DFT results

CuRuMoW in Pmm2, pressurized to 10 GPa; GGA-PBEsol; density of states within about 0.2 eV of the Fermi level 0.721 states/eV per atom; mean Fermi velocity 4.071 10⁵ m/s